Simulation summary

Within PET-OMat-S (machine-learned potential), LaCo2GeSb in #129 is found to have a lowest optical phonon at the zone centre (negative if imaginary) of 43.75 cm⁻¹.
Within PET-OMat-S+D3(BJ) (machine-learned potential), AuGaS2 in I-42d is found to have a lowest optical phonon at the zone centre (negative if imaginary) of -31.76 cm⁻¹.